{"compound": "Cd2 K1 La1 O4", "space_group": "P4/mmm, no. 123", "method": "PBEsol", "electronic density of states near the Fermi level (within about 0.2 eV) [states/eV per atom]": 0.097}